crystal & functional & remark & result \\
\hline
Fm-3m Pd(100) on P-6m2 GaSe(0001) & r2SCAN+rVV10 & this method failed a lab check: work of separation & work of separation 1.27 J/m² \\
Fm-3m Ag(100) on Pnnm FeAs2(101) & r2SCAN+rVV10 & this method failed a lab check: work of separation & work of separation 1.98 J/m² \\
Sn(110) (I4₁/amd)/ErAs(100) (Fm-3m) & r2SCAN+rVV10 & - & work of separation 0.824 J/m²; minimum interfacial distance 3.02 Å; Φ(Sn) − Φ(ErAs) 0.511 eV \\
PtCoO₂(0001) (R-3m)/ZnGa₂O₄(111) (Fd-3m), fit 3 & r2SCAN+rVV10 & this method failed a lab check: work of separation & work of separation 3.95 J/m² \\
Cs(110) (Im-3m)/AlP(110) (F-43m) & r2SCAN+rVV10 & this method failed a lab check: work of separation & work of separation 0.713 J/m² \\
P63/mmc Pt2Si3(0001) on Cmcm YSi(111) & r2SCAN+rVV10 & - & work of separation 2.59 J/m²; minimum interfacial distance 2.32 Å; Φ(Pt₂Si₃) − Φ(YSi) 0.953 eV \\
Al(100) (Fm-3m)/Cu₂CdSiTe₄(001) (I-42m) & r2SCAN+rVV10 & this method failed a lab check: work of separation & work of separation 0.946 J/m² \\
AlAs(110) (F-43m)/SrSnO₃(001) (Pnma) & r2SCAN+rVV10 & - & work of separation 1.89 J/m²; minimum interfacial distance 1.81 Å; interface dipole 1.64 eV \\
AuSn(10-11) (P6₃/mmc)/Ag₂GeS₃(100) (Cmc2₁) & r2SCAN+rVV10 & this method failed a lab check: work of separation & work of separation 0.730 J/m² \\
Ta(100) (Im-3m)/BaSe(100) (Fm-3m) & r2SCAN+rVV10 & this method failed a lab check: work of separation & work of separation 1.11 J/m² \\
P6422 TaSi2(10-10) on I-42d CuGaSe2(110) & r2SCAN+rVV10 & this method failed a lab check: work of separation & work of separation 1.58 J/m² \\
P63/mmc Cd(0001) on Fm-3m TiC(100) & r2SCAN+rVV10 & - & work of separation 1.33 J/m²; minimum interfacial distance 2.31 Å; Φ(Cd) − Φ(TiC) -0.514 eV \\